| Compound | Symmetry | Case | Method | Result |
|---|---|---|---|---|
| aluminum oxide | Pbcn | (101)-oriented surface, top layer O, then Al, from the bulk band edges | hybrid DFT (HSE06) | ionization potential 8.48 eV |
| CdI2-type TiCl2 | P-3m1 | (11-21) surface, ending in Cl over Ti | r²SCAN+U+rVV10 | tensile surface stress averaged over directions 0.0 N/m |
| 2H-molybdenum diselenide | P63/mmc | H_{i} | r²SCAN+rVV10 with HSE06 band edges | transition level above valence band (+1/0) 1.05 eV; transition level below conduction band (+1/0) 0.34 eV; transition level above valence band (0/-1) 1.39 eV; transition level below conduction band (0/-1) 0.00 eV |
| Sc2FeGe2 | C2/m | (001) surface, ending in Sc over Ge | DFT (r2SCAN) | surface energy 1.28 J/m² |